Simulation summary

Fe (Im-3m), in tension along [110], other stresses relaxed / PBEsol / stiffness of the softest long-wavelength acoustic wave (at 10% tensile strain) 22.6 GPa
C_N substitutional defect near the Si3N4/GaN interface, polar-face model, d = 1.4 Å into GaN, interface 1: Ga-polar GaN(0001)/Si3N4 / r²SCAN (remark: one site in one model; shallow levels aren't counted) / stable charge with the Fermi level at the VBM of GaN 0.00 e / stable charge with the Fermi level at the CBM of GaN -1 e
4-layer GaSe slab stacked AbbA BaaB AbbA BaaB from bottom to top, stacking listed bottom to top, anions in uppercase / optB86b-vdW (remark: not checked against measurements; sensitive to the choice of valence shells) / interlayer binding energy (per interface) 18.58 meV/Å²
zircon-type ZrSiO4, zirconium monovacancy (VZr), spin magnetic moments of 0 and 1 μB in charge states 0 and -1, respectively, metastable in charge state -1 / HSE06 (remark: a lower electronic state was found; one charge is never the lowest (negative U); such energies were too low in their lab check) / vertical emission energy if radiative (electron capture at charge 0) 0.44 eV / vertical photoionization energy (hole release from charge 0) 6.02 eV
the aqueous cleavage of the Ge-O bond of Ge(OH)3-OGe(OH)3 (a cluster model of GeO2) by HF, 2 further explicit waters, etchant at 1 mol/L, associative path / ωB97M-V/C-PCM//B3LYP-D4 (remark: this method missed its lab check) / Gibbs energy barrier at 25 °C (largest rise from the reactants or any minimum reached first) 47.9 kJ/mol / log10 of the Eyring rate per bond in s⁻¹ (25 °C, 1 mol/L of etchant) 4.4
an O vacancy near the interface of amorphous Al2O3 on ZnO(11-20), 0.8 Å into the amorphous Al2O3 from interface 2, at a site bonded to 2 Al + 1 Zn / HSE06 (remark: one site in one model; shallow levels aren't counted; includes a wider rearrangement of the stack; a lower structure may be missing) / stable charge across the gap of ZnO 2 e
Si(110) surface with all other sites capped by H, band of the bend of SiH bonded to three Si (4 modes per cell) beside the reacting site before the step Ga(CH3)3(g) → Ga(CH3)2* + CH3* (at two bonded surface atoms (bare Si and bare Si)), 1.3 nm² supercell / r²SCAN+rVV10 (remark: not checked against measurements) / infrared intensity (per cell, field normal to the surface) 1.9 km/mol
interstitial Au impurity in hydrogenated silicon nitride dielectric (amorphous SiN:H, [H] = 20 at.%), in charge state +1, mean value across supercells / r²SCAN (remark: the glass is a bond-switching model) / Bader charge of Au (at the transition state of migration) 0.21 e / net spin moment (at the transition state of migration) 0.0 μB / distance from Au to its nearest atom (at the transition state of migration) 2.01 Å / strain energy of the glass (at the transition state of migration) 1.58 eV